Simulation summary

When B₆P₂AsSb₃ in No. 156 (-0.8% biaxial strain in the (10-10) plane) is calculated with DFT (PBEsol), the energy relative to the unstrained structure is 1.887 meV per atom and the average in-plane normal stress (+ tensile, − compressive) is -2.577 GPa.